We ran r²SCAN on Nb2CaKO6F [Imma, No. 74] and found that its formation energy is -3.11 eV per atom. We ran r²SCAN on In8Au3La3 [C2/m, No. 12] and found that its formation energy is -0.61 eV per atom. We ran r²SCAN+rVV10 on LiLaSnTe3 [P21/m] and found that its formation energy is -1.11 eV per atom. When Li5Ce3S8 [R-3m] is calculated with r²SCAN, the formation energy is -1.83 eV per atom. When V6Ga5 [P63/mmc] is calculated with r²SCAN, the formation energy is -0.27 eV per atom. When CaNi3B2 [P6/mmm] is calculated with r²SCAN, the formation energy is -0.35 eV per atom. When RbAgUTe3 [Cmcm] is calculated with r²SCAN+rVV10, the formation energy is -0.95 eV per atom. We ran r²SCAN on W2La2N5 [P4/mmm, No. 123] and found that its formation energy is -1.22 eV per atom. When ZnAg2Pt5B2 [P4/mbm, No. 127] is calculated with r²SCAN, the formation energy is -0.25 eV per atom. We ran r²SCAN+U on RuNpBa2O6 [Fm-3m, No. 225] and found that its formation energy is -2.80 eV per atom. We ran r²SCAN on Co2Rh3Ir4 [C2/m] and found that its formation energy is 0.03 eV per atom. We ran r²SCAN+U on V3FeO8 [Cm, No. 8] and found that its formation energy is -2.24 eV per atom. When TiCe3Sb5 [P63/mcm, No. 193] is calculated with r²SCAN+rVV10, the formation energy is -1.09 eV per atom. When Cr2AuS4 [Fd-3m, No. 227] is calculated with r²SCAN, the formation energy is -0.75 eV per atom. When Zn2Rh4FeZr [P4/mmm, No. 123] is calculated with r²SCAN, the formation energy is -0.63 eV per atom. We ran r²SCAN+rVV10 on PdMn2Te6 [P-31m, No. 162] and found that its formation energy is -0.36 eV per atom. When Be2HgBaF8 [C2/m, No. 12] is calculated with r²SCAN, the formation energy is -3.20 eV per atom. We ran r²SCAN on Ga2In2Ca [I4/mmm, No. 139] and found that its formation energy is -0.35 eV per atom. We ran r²SCAN on Cu3(PO4)2 [P-1] and found that its formation energy is -1.67 eV per atom. Experiment gives Cu3(PO4)2 (P-1) a formation enthalpy of -2231.4 kJ/mol (298 K). We ran r²SCAN+rVV10 on C7H5NO4 [P-1] and found that its formation energy is -0.29 eV per atom. When KLiZrSe3 [P21/m] is calculated with r²SCAN+rVV10, the formation energy is -1.56 eV per atom. When Ta2EuRaO7 [Immm, No. 71] is calculated with r²SCAN, the formation energy is -3.29 eV per atom. We ran r²SCAN on Pd3Pt3Ag2 [C2/m] and found that its formation energy is -0.02 eV per atom. When Bi3InPd4Ba2 [P-4m2, No. 115] is calculated with r²SCAN+rVV10, the formation energy is -0.70 eV per atom.